DFT results

wurtzite ZnTe [P63mc], (10-10) surface, ending in ZnTe over ZnTe, from the bulk band edges / HSE06 / electron affinity 3.26 eV [experiment: ZnTe (F-43m): electron affinity = 3.5 eV (approximate value)]
orthorhombic Ag2FeSnSe4 [Pmn21, orthorhombic], (010) facet, terminated by 2 Se over 2 Ag, from the bulk band edges / r2SCAN+rVV10 / electron affinity 4.82 eV